Simulation summary

| crystal | system | theory | remark | ionisation constant pKa at 25 °C |
|---|---|---|---|---|
| acid ionization [Au(C5H7O2)(H2O)](aq) ⇌ H⁺(aq) + [Au(C5H7O2)(OH)]⁻(aq) | ligand, in any protonation state: acetylacetonate | PBE0-D3(BJ)/SMD//B3LYP-D4 with 12 explicit outer waters | the same calculation in ωB97M-V/SMD missed its lab check; the method's mean absolute error on like measurements is 2.2 log units | 7.5 |